| crystal | space group | case | theory | remark | CBM depth below vacuum [eV] |
|---|---|---|---|---|---|
| Bi1 O8 V2 Y1 | No. 119 | (1 0 0) face, 3.6 Å slab | LDA+U | - | 3.83 |
| RbKCd2As2 | P-3m1 | (11-20) surface, 11.3 Å film | PBEsol | - | 3.41 |
| O7 V2 Y2 | No. 12 | (1 1 0) face, 10.7 Å slab | r²SCAN | - | 2.75 |
| Mo2VSe5Te | - | sheet | HSE06 | doubtful | 5.14 |
| Pb4 S3 Se1 | No. 11 | (0 1 0) face, 8.4 Å slab | PBEsol | - | 3.46 |
| Au1 Cu1 F6 | No. 14 | (0 1 0) face, 5.5 Å slab | HSE06 | - | 8.52 |
| CuMoO4-III | - | (0 0 1) face, 5.8 Å slab | r²SCAN | not the ground state | 6.55 |
| Cd1 Hg3 Se2 Te2 | No. 160 | (11-20) face, 4.5 Å slab | PBEsol | - | 3.86 |